1. low quartz (SiO$_{2}$), aluminum substituting for silicon, substitution level 1/9: LDA (remark: doubtful: it includes the strain energy of another functional's geometry) substitution energy 2.69 eV
2. W$_{3}$GeSi$_{5}$ [Fmm2], aluminum substituting for silicon (next to 3 Ge, 2 Si and 5 W), substitution level 1/15: PET-OMat-S (machine-learned potential) substitution energy 0.06 eV
3. LaAl$_{6}$ [P4/nbm], barium substituting for lanthanum, substitution level 1/4: r2SCAN+D4 (remark: doubtful: it includes the strain energy of another functional's geometry) substitution energy 1.56 eV
4. ordered Mg$_{0.5}$Zn$_{0.5}$O [Pm], gallium substituting for zinc (site 1 of 3), substitution level 1/6: SevenNet-0 (machine-learned potential) substitution energy 1.14 eV